formula & symmetry & system & theory & remark & result \\
\hline
transfer of one iodine atom from SiH$_{2}$I$_{2}$* to the surface, leaving SiH$_{2}$I*, on Co/Si-terminated CoSi(100) at an initial coverage of 20.5 Co* per nm² & - & 1.17 nm² cell & r²SCAN+rVV10//rev-vdW-DF2 & the same calculation in rev-vdW-DF2 missed its lab check on clean surfaces' barriers; the energy of spin polarization is rev-vdW-DF2's; an adsorbed state may be short-lived; the slab's lower magnetic state isn't used; further bonds break past the saddle & reverse reaction barrier with respect to separately adsorbed products 3.18 eV \\
the aqueous cleavage of the Si-Si bond of SiF3-SiH2OH (a cluster model of silicon) by HF & - & 3 further explicit waters, etchant at 1 mol/L, associative path & B3LYP-D4/C-PCM & this method missed its lab check & ΔG at 25 °C from the lower to the upper of the two points defining the ωB97M-V barrier 108.4 kJ/mol \\
interstitial H in amorphous In-Ga-Sn-Zn oxide (In:Ga:Sn:Zn = 2:1:1:2) & - & - & HSE06 (relaxed in HSE06) & a learned potential made the glass; not checked against measurements; only 9 of 18 sites gave a value; in r2SCAN it would probably ionise first at some sites; a larger cell would probably lower r2SCAN's barrier at most sites & standard deviation over sites of the lowest single-hop barrier, charge -1, from H on metal to a hydroxyl 0.37 eV \\
reaction SiH$_{2}$F* → SiHF* + H* on Si-terminated ZrSi$_{2}$(021) (axes c < a < b) & - & - & rev-vdW-DF2 & this method missed its lab check & E$_{a}$ from the adsorbed reactant 0.54 eV \\
pre-reaction complex for the gas-phase abstraction reaction YCl$_{3}$ + SiCl$_{3}$ → YCl$_{2}$ + SiCl$_{4}$ & - & doublet & ωB97X-D3(BJ) & - & entropy with respect to the infinitely separated reactants (298 K, 1 bar) -165.5 J/(mol K); bond length d_Y–Cl of the additional bond between the two reacting species 2.83 Å; q$_{Hirshfeld}$ (first reactant fragment) -0.17 e; summed atomic spin populations Σρ_spin of the reactant 1 fragment 0.19 \\
MoSi2 & I4/mmm & interstitial H, under 1 bar of H2, if no compound forms & r2SCAN meta-GGA & not checked against measurements & log₁₀ solubility of H (H/host atomic ratio) at 100 °C -20.4; log₁₀ solubility of H (H/host atomic ratio) at 400 °C -12.9; log₁₀ solubility of H (H/host atomic ratio) at 800 °C -9.3 \\
reaction Ni(Cp)* → Ni(cyclo[CCHCHCHCH])* + H* on Al-terminated Ni2Al3(10-11) & - & - & RPBE//rev-vdW-DF2 & this method puts whole depositions too far uphill & reaction energy E$_{rxn}$, non-interacting separate adsorbates 0.33 eV \\
Ni on the Sc site at the Σ5 (310)[001] symmetric tilt grain boundary of L1_2 Al$_{3}$Sc & - & 0.95 solute atoms per nm² & DFT (PBEsol) & not checked against measurements & lowest segregation energy relative to the same kind of site in bulk Al$_{3}$Sc (negative if bound) -1.09 eV \\